Simulation summary

Within rev-vdW-DF2, an ordered monolayer of the phosphonic acid C6H7O3P (R-PO(OH)2 → RPO3* + H2, R = phenyl) on unmodified cobalt (0001) (3.17 molecules per square nanometre, with 1 in the computational cell) (remark: this kind of calculation missed its lab check; such changes were mostly too negative) is found to have a coating-induced work function change of -1.64 eV.
A Ga atom (bonded to 5 O; 3.64 Å from the defect) at an O vacancy holding two H (charge +2; as one H on metal and a hydroxyl; the missing O was bonded to 2 Ga and 1 Zn; nearest metals Ga at 1.8 Å, Zn at 1.9 Å, Ga at 2.4 Å, In at 2.8 Å and Zn at 3.6 Å) in amorphous InGaZnO4 (cooled at 270 K/ps) was studied in HSE06 on r2SCAN geometries (remark: such values missed their lab check; a learned potential made the glass; includes a lasting rearrangement of the glass; the sign means little, as η is near 1), where its nuclear quadrupole coupling constant C_Q of ⁷¹Ga equals -21.0 MHz.
In experiments on C (diamond, Fd-3m), a = 3.567 Å (298 K, recovered after high-pressure laser heating, powder XRD). C (space group Fd-3m, cubic) (held under 8 GPa hydrostatic compression) was studied in r2SCAN meta-GGA, where its a-axis lattice constant equals 3.538 angstrom.
Within optB86b-vdW on r2SCAN geometries, cobalt interstitial migration in Hf (space group P6₃/mmc, hexagonal) (remark: not checked against measurements; a lower path may be missing; activation energies built on it missed their lab check) is found to have a migration energy along [001] of 0.26 eV and an upper-bound activation energy for migration in three dimensions of 0.40 eV.
A surface Ru atom (bonded to 6 Al and 4 Ru, and to F of the adsorbate; level with the adsorbate-free surface's top heavy atom; one of 4 alike) beside reacted NF3 (split into N (on Al and Ru) and 3 × F (on Al and Ru)) on bare RuAl(110) (coverage 1.00 per nm²) was studied in RPBE ΔSCF on r2SCAN+rVV10 geometries (remark: its lab check passed, but had no case like this; other products may be lower), where its Ru 3d5/2 chemical shift referenced to the substrate's own Ru 3d5/2 line equals -0.19 eV.
Within ωB97M-V//PBE0-D3(BJ), the gas-phase reaction Sc(MeCp)3 → Sc(cyclo[C(CH2)CHCHCHCH])(MeCp) + MeCpH (MeCpH: 1-methylcyclopentadiene) (remark: not checked against measurements) is found to have a reaction enthalpy at 298 K of 202.5 kJ/mol.
Within r2SCAN meta-GGA, a Ga atom (bonded to 5 O; 3.04 Å from the defect) at interstitial H (charge -1; as a hydroxyl; nearest metals Zn at 2.5 Å, Zn at 2.5 Å, Zn at 2.6 Å, Zn at 2.8 Å and Zn at 3.0 Å) in a-InGaZnO (In:Ga:Zn = 1:3:6) (remark: such values missed their lab check; a learned potential made the glass; it may ionize in a larger cell; metals trap two of the electrons, and in HSE06 such forms are almost never as stable as charge +1; the sign means little, as η is near 1) is found to have a nuclear quadrupole coupling constant C_Q of ⁷¹Ga of -11.2 MHz and an EFG asymmetry parameter η of 0.95.
Within optB88-vdW//r2SCAN+rVV10, MoO2Br2 adsorbed on a full inhibitor layer of bis(dimethylamino)dimethylsilane (bound by SiMe2(NMe2)2 → SiC6H17N2* + ½ H2; 2.0 per nm²) on bare Mo(110) (1.54 nm² cell) (remark: not checked against measurements; it binds more strongly between the inhibitors; the adsorbed precursor is ionized, so this holds only at about one per cell) is found to have a molecular adsorption energy, E(surface + molecule) − E(surface) − E(molecule) of -1.48 eV.
Within B2GP-PLYP-D3(BJ)//ωB97X-D3(BJ), the gas-phase dissociation SiH3CH2SiH2Me → SiH3CHSiH2CH3 + H (parent molecule: 1,3-disilabutane) (remark: not checked against measurements) is found to have a bond strength (BDE, 0 K) of 4.12 eV.
Interstitial nitrogen at a coherent (111) twin boundary in Ru (space group Fm-3m, cubic) was studied in RPBE on r2SCAN geometries (remark: not checked against measurements), where its segregation energy for the most stable site in the planar fault, with negative values meaning binding equals 0.805 eV and its segregation energy at the lowest-energy site near the fault (negative = bound) equals 0.052 eV.
The fluorine interstitial in alpha-GaN (spin-1/2 center with charge 0, near-Cs symmetry) was studied in PBEsol on HSE06 geometries (remark: this charge is never the stable one), where its sum of F atomic spin populations equals 0.09 electrons, its sum of Ga atomic spin populations equals 0.01 electrons and its sum of N atomic spin populations equals 0.90 electrons.
Within scalar-relativistic PBE0, a free pair of neutral oxygen and cadmium atoms (collision: head-on, energy: CM frame, electronic state: lowest found) (remark: not checked against measurements) is found to have a r_min(E = 1000 eV) of 0.4593 angstrom and a r_min(E = 3000 eV) of 0.2972 angstrom.